non-crystalline Al₂O₃-SiO₂-ZrO₂ (molar ratio 57.5:25.2:17.3) was studied in r2SCAN+rVV10 (remark: a learned potential made the glass; this method failed its lab check; its conductivities tend to be low), where its κAF(300 K) equals 1.17 W/mK and its thermal diffusivity a (T = 300 K) equals 0.507 mm²/s.